Simulation summary

formula	case	method	remark	spin moment of the ferromagnetic slab after coating minus that before [μB per molecule]
bare Ni(111)	ordered monolayer of the alcohol C8H18O (R-OH → RO* + ½ H2, R = octyl), 3.85 molecules per nm², 1 per cell	optB88-vdW on rev-vdW-DF2 geometries	not checked against measurements; uncertain by about 0.2 μB	0.1
bare Co(0001)	ordered monolayer of the thiol C12H26S (R-SH → RS* + ½ H2, R = dodecyl), 3.81 molecules per nm², 1 per cell	rev-vdW-DF2	not checked against measurements; uncertain by about 0.2 μB	-0.5